Computed values

* palladium phosphide sulfide (PdPS) (Pbcn, no. 60): DD-RSH-CAM with spin-orbit coupling offset of the lowest direct gap above the band gap calculated with DD-RSH-CAM 0.14 eV
* MgBeTe2 (I-42d): DD-RSH-CAM with spin-orbit coupling offset of the lowest direct gap above the band gap calculated with DD-RSH-CAM 0.00 eV
* cubic perovskite cesium cadmium tribromide: DD-RSH-CAM with spin-orbit coupling offset of the lowest direct gap above the band gap calculated with DD-RSH-CAM 0.35 eV
* magnesium indium selenide (MgIn2Se4) (Imma, no. 74): DD-RSH-CAM with spin-orbit coupling offset of the lowest direct gap above the band gap calculated with DD-RSH-CAM 0.02 eV
* diarsenic tritelluride (As2Te3) (P21/c, no. 14): DD-RSH-CAM with spin-orbit coupling offset of the lowest direct gap above the band gap calculated with DD-RSH-CAM 0.17 eV
* KAg2SbS4 (I-42m, no. 121): DD-RSH-CAM with spin-orbit coupling offset of the lowest direct gap above the band gap calculated with DD-RSH-CAM 0.89 eV
* Li2HgSiO4 (I-42m, no. 121): DD-RSH-CAM with spin-orbit coupling offset of the lowest direct gap above the band gap calculated with DD-RSH-CAM 1.14 eV
* zinc beryllium selenide Zn3BeSe4 (P-43m, no. 215): DD-RSH-CAM with spin-orbit coupling offset of the lowest direct gap above the band gap calculated with DD-RSH-CAM 0.00 eV
* Li4CuGaSe4 (P21/m): DD-RSH-CAM with spin-orbit coupling offset of the lowest direct gap above the band gap calculated with DD-RSH-CAM 0.00 eV
* LiPb3SiSe4Br3 (P63): DD-RSH-CAM with spin-orbit coupling offset of the lowest direct gap above the band gap calculated with DD-RSH-CAM 0.14 eV
* chalcopyrite MgSnAs2: DD-RSH-CAM with spin-orbit coupling offset of the lowest direct gap above the band gap calculated with DD-RSH-CAM 0.00 eV
* Rb2SrTaO3F3 (R3m, no. 160): DD-RSH-CAM with spin-orbit coupling offset of the lowest direct gap above the band gap calculated with DD-RSH-CAM 0.00 eV
* zinc titanium molybdenum oxide Zn4TiMo3O12 (Cm, no. 8): DD-RSH-CAM with spin-orbit coupling offset of the lowest direct gap above the band gap calculated with DD-RSH-CAM 0.00 eV
* CaCdAlSiAs (P3m1, no. 156): DD-RSH-CAM with spin-orbit coupling offset of the lowest direct gap above the band gap calculated with DD-RSH-CAM 0.35 eV
* chalcopyrite zinc germanium dinitride: DD-RSH-CAM with spin-orbit coupling offset of the lowest direct gap above the band gap calculated with DD-RSH-CAM 0.00 eV
* RbAgZrSeS2 (Pnma, no. 62): DD-RSH-CAM with spin-orbit coupling offset of the lowest direct gap above the band gap calculated with DD-RSH-CAM 0.03 eV
* Al4SbAs3 (P-43m): DD-RSH-CAM with spin-orbit coupling offset of the lowest direct gap above the band gap calculated with DD-RSH-CAM 0.00 eV
* zinc beryllium oxide Zn3Be4O7 (Cmc21, no. 36): DD-RSH-CAM with spin-orbit coupling offset of the lowest direct gap above the band gap calculated with DD-RSH-CAM 0.00 eV
* lithium strontium zinc arsenide LiSr2Zn2As3 (P63/mmc, no. 194): DD-RSH-CAM with spin-orbit coupling offset of the lowest direct gap above the band gap calculated with DD-RSH-CAM 0.00 eV
* P2O3 (P21): DD-RSH-CAM offset of the lowest direct gap above the band gap calculated with DD-RSH-CAM 0.00 eV
* BeGaAlGeN4 (I-4, no. 82): DD-RSH-CAM with spin-orbit coupling offset of the lowest direct gap above the band gap calculated with DD-RSH-CAM 0.00 eV
* lithium lanthanum indium selenide Li2LaInSe4 (I-42m, no. 121): DD-RSH-CAM with spin-orbit coupling offset of the lowest direct gap above the band gap calculated with DD-RSH-CAM 0.46 eV
* Ba2La(CO3)3F (P21/m): DD-RSH-CAM with spin-orbit coupling offset of the lowest direct gap above the band gap calculated with DD-RSH-CAM 0.22 eV
* BaY2Te4 (Pnma): DD-RSH-CAM with spin-orbit coupling offset of the lowest direct gap above the band gap calculated with DD-RSH-CAM 0.00 eV
* ZnIn2GeN4 (Pna21, no. 33): DD-RSH-CAM with spin-orbit coupling offset of the lowest direct gap above the band gap calculated with DD-RSH-CAM 0.00 eV
* K2Ba2ZrTiTa2O12 (R-3m): DD-RSH-CAM with spin-orbit coupling offset of the lowest direct gap above the band gap calculated with DD-RSH-CAM 0.00 eV
* MgPdTeO6 (P312, no. 149): DD-RSH-CAM with spin-orbit coupling offset of the lowest direct gap above the band gap calculated with DD-RSH-CAM 0.28 eV
* strontium tantalum oxide Sr5Ta4O15 (P-3m1, no. 164): DD-RSH-CAM with spin-orbit coupling offset of the lowest direct gap above the band gap calculated with DD-RSH-CAM 0.03 eV
* K2SeS4 (C2, no. 5): DD-RSH-CAM with spin-orbit coupling offset of the lowest direct gap above the band gap calculated with DD-RSH-CAM 0.02 eV
* sulvanite copper niobium sulfide (P-43m, no. 215): DD-RSH-CAM with spin-orbit coupling offset of the lowest direct gap above the band gap calculated with DD-RSH-CAM 0.56 eV
* delafossite CuGaO2 (R-3m): DD-RSH-CAM with spin-orbit coupling offset of the lowest direct gap above the band gap calculated with DD-RSH-CAM 1.86 eV
* carbon dioxide-V: DD-RSH-CAM offset of the lowest direct gap above the band gap calculated with DD-RSH-CAM 0.16 eV